Simulation summary

BaScSe2 (R-3m, rhombohedral) by r2SCAN → minimum optical phonon frequency ω_min at the Γ point (imaginary modes negative) 103.2 cm^-1, ρph(300 K) in the ab plane 26.26 μΩ cm, phonon-induced electrical resistivity in the c direction at room temperature 28.82 μΩ cm, λe-ph 0.287, electronic MFP λe (T = 300 K) 7.235 nm